DFT results

An H atom (neighbours Ga at 1.54 Å (which has 3 O); nearest O at 2.68 and 2.73 Å; H at 2.07 Å) at an O vacancy holding two H (charge 0; as two H on metals; the missing O was bonded to 1 Ga and 3 Zn; nearest metals Zn at 2.0 Å, Ga at 2.2 Å, Zn at 2.3 Å, Zn at 2.3 Å and Ga at 3.3 Å) in amorphous Ga-Zn-O with Ga:Zn = 1:2 was studied in DFT-r2SCAN (remark: such values missed their lab check, which had only other elements; a learned potential made the glass), where its quadrupolar coupling C_Q(²H) equals 0.084 MHz and its asymmetry parameter η of the electric field gradient tensor equals 0.04.